Simulation summary

ordered W0.25Mo0.75S2 in P-6m2, free holes; r2SCAN+SOC (remark: The undoped crystal's own electrons and holes change the coefficient by 10 μV/K or more up to 10¹⁸ per cm³ at 900 K, and the second set's often at heavier doping and lower temperature too. Those values hang on the gap, and on giving electrons and holes the same relaxation time. r2SCAN usually makes a gap too narrow); highest power factor over relaxation time (300 K): 3.3 ×10¹⁰ W/(m K² s); highest power factor over relaxation time (600 K): 10 ×10¹⁰ W/(m K² s); highest power factor over relaxation time (900 K): 19 ×10¹⁰ W/(m K² s)
cadmium oxide in P3m1, free holes; HSE06+SOC; highest power factor over relaxation time (300 K): 9.1 ×10¹⁰ W/(m K² s); highest power factor over relaxation time (600 K): 28 ×10¹⁰ W/(m K² s); highest power factor over relaxation time (900 K): 47 ×10¹⁰ W/(m K² s)
Pb5Zr2Ti3O15 in Pmm2, electrons; r2SCAN+SOC; highest power factor over relaxation time (300 K): 7.4 ×10¹⁰ W/(m K² s); highest power factor over relaxation time (600 K): 11 ×10¹⁰ W/(m K² s); highest power factor over relaxation time (900 K): 15 ×10¹⁰ W/(m K² s)
BaSb2F12 in P-1, holes; r2SCAN+SOC (remark: The holes are so heavy that they may hop rather than move in bands, which the calculation assumes); highest power factor over relaxation time (600 K): 6.3 ×10¹⁰ W/(m K² s); highest power factor over relaxation time (900 K): 6.0 ×10¹⁰ W/(m K² s)
β-gallium(II) sulfide, free holes; HSE06+SOC; highest power factor over relaxation time (900 K): 30 ×10¹⁰ W/(m K² s)
Sr3SeO6 in P21/c, free holes; HSE06+SOC (remark: The holes are so heavy that they may hop rather than move in bands, which the calculation assumes); highest power factor over relaxation time (300 K): 9.9 ×10¹⁰ W/(m K² s); highest power factor over relaxation time (600 K): 12 ×10¹⁰ W/(m K² s)
ZrP2S6 in P42/m, conduction-band electrons; HSE06+SOC; highest power factor over relaxation time (300 K): 3.9 ×10¹⁰ W/(m K² s)
Ba5Bi2OTe in P4/mmm, conduction-band electrons; HSE06+SOC; highest power factor over relaxation time (with a coefficient of at least 100 microvolt per K, 300 K): 2.4 ×10¹⁰ W/(m K² s); highest power factor over relaxation time (with a coefficient of at least 100 microvolt per K, 600 K): 8.5 ×10¹⁰ W/(m K² s)
Rb3TlO3 in P21/c, free holes; HSE06+SOC (remark: The holes are so heavy that they may hop rather than move in bands, which the calculation assumes); highest power factor over relaxation time (900 K): 2.4 ×10¹⁰ W/(m K² s)
LiGaW2O8 in P2/c, free holes; HSE06+SOC; highest power factor over relaxation time (900 K): 23 ×10¹⁰ W/(m K² s)
As2Te2Se in R-3m, free holes; HSE06+SOC; highest power factor over relaxation time (900 K): 110 ×10¹⁰ W/(m K² s)
SrZnSi in P63/mmc, conduction-band electrons; r2SCAN+SOC (remark: The undoped crystal's own electrons and holes change the coefficient by 10 μV/K or more up to 10²¹ per cm³ at 300 K, up to 10²¹ at 600 K and up to 10²¹ at 900 K, and the second set's often at heavier doping and lower temperature too. Those values hang on the overlap, and on giving electrons and holes the same relaxation time. r2SCAN can close a real gap. HSE06 gives these bands no gap); highest power factor over relaxation time (300 K): 1.5 ×10¹⁰ W/(m K² s)
La6CrO12 in R-3, free holes; HSE06+SOC (remark: The holes are so heavy that they may hop rather than move in bands, which the calculation assumes); highest power factor over relaxation time (300 K): 14 ×10¹⁰ W/(m K² s); highest power factor over relaxation time (600 K): 15 ×10¹⁰ W/(m K² s); highest power factor over relaxation time (900 K): 15 ×10¹⁰ W/(m K² s)
La2YInO6 in P21/c, free holes; r2SCAN+SOC; highest power factor over relaxation time (300 K): 19 ×10¹⁰ W/(m K² s); highest power factor over relaxation time (600 K): 29 ×10¹⁰ W/(m K² s); highest power factor over relaxation time (900 K): 31 ×10¹⁰ W/(m K² s)
rhenium dioxide trifluoride in P21/c, free holes; r2SCAN+SOC (remark: The holes are so heavy that they may hop rather than move in bands, which the calculation assumes); highest power factor over relaxation time (300 K): 3.9 ×10¹⁰ W/(m K² s); highest power factor over relaxation time (600 K): 4.3 ×10¹⁰ W/(m K² s); highest power factor over relaxation time (900 K): 3.8 ×10¹⁰ W/(m K² s)
monoclinic Bi2Te2O5(TeO3)2, conduction-band electrons; DFT-HSE06; highest power factor over relaxation time (300 K): 7.2 ×10¹⁰ W/(m K² s); highest power factor over relaxation time (600 K): 12 ×10¹⁰ W/(m K² s); highest power factor over relaxation time (900 K): 16 ×10¹⁰ W/(m K² s)
Sn2Sb2Te4S in P-3m1, conduction-band electrons; r2SCAN+SOC (remark: The undoped crystal's own electrons and holes change the coefficient by 10 μV/K or more up to 10¹⁸ per cm³ at 300 K, up to 10¹⁹ at 600 K and up to 10²⁰ at 900 K, and the second set's often at heavier doping and lower temperature too. Those values, of which some even have their sign reversed, hang on the gap, and on giving electrons and holes the same relaxation time. r2SCAN usually makes a gap too narrow. HSE06 gives these bands a gap of 0.11 eV); highest power factor over relaxation time (with a coefficient of at least 100 microvolt per K, 300 K): 2.9 ×10¹⁰ W/(m K² s); highest power factor over relaxation time (with a coefficient of at least 100 microvolt per K, 600 K): 54 ×10¹⁰ W/(m K² s)
Cu2ZnGeSe2S2 in Fmm2, free holes; HSE06+SOC; highest power factor over relaxation time (with a coefficient of at least 100 microvolt per K, 300 K): 5.5 ×10¹⁰ W/(m K² s)
CdBr2 in P63mc, holes; HSE06+SOC; highest power factor over relaxation time (300 K): 22 ×10¹⁰ W/(m K² s); highest power factor over relaxation time (600 K): 34 ×10¹⁰ W/(m K² s); highest power factor over relaxation time (900 K): 40 ×10¹⁰ W/(m K² s)
BaSn2S5 in Pccn, free holes; r2SCAN+SOC; highest power factor over relaxation time (300 K): 14 ×10¹⁰ W/(m K² s); highest power factor over relaxation time (600 K): 18 ×10¹⁰ W/(m K² s); highest power factor over relaxation time (900 K): 19 ×10¹⁰ W/(m K² s)
BaSi2O5 in Pnma, holes; HSE06+SOC (remark: The holes are so heavy that they may hop rather than move in bands, which the calculation assumes); highest power factor over relaxation time (300 K): 7.5 ×10¹⁰ W/(m K² s)
Bi4TeS5 in C2/m, electrons; r2SCAN+SOC (remark: The undoped crystal's own electrons and holes change the coefficient by 10 μV/K or more up to 10¹⁸ per cm³ at 300 K, up to 10¹⁹ at 600 K and up to 10²⁰ at 900 K, and the second set's often at heavier doping and lower temperature too. Those values hang on the gap, and on giving electrons and holes the same relaxation time. r2SCAN usually makes a gap too narrow. HSE06 gives these bands a gap of 0.33 eV); highest power factor over relaxation time (900 K): 37 ×10¹⁰ W/(m K² s)
ZrCoBi in F-43m, free holes; HSE06+SOC; highest power factor over relaxation time (300 K): 16 ×10¹⁰ W/(m K² s); highest power factor over relaxation time (600 K): 55 ×10¹⁰ W/(m K² s); highest power factor over relaxation time (900 K): 96 ×10¹⁰ W/(m K² s)
Bi4In2S9 in P-3c1, holes; r2SCAN+SOC (remark: The undoped crystal's own electrons and holes change the coefficient by 10 μV/K or more up to 10¹⁸ per cm³ at 600 K and up to 10¹⁹ at 900 K, and the second set's often at heavier doping and lower temperature too. Those values hang on the gap, and on giving electrons and holes the same relaxation time. r2SCAN usually makes a gap too narrow. HSE06 gives these bands a gap of 0.86 eV); highest power factor over relaxation time (600 K): 8.3 ×10¹⁰ W/(m K² s); highest power factor over relaxation time (900 K): 12 ×10¹⁰ W/(m K² s)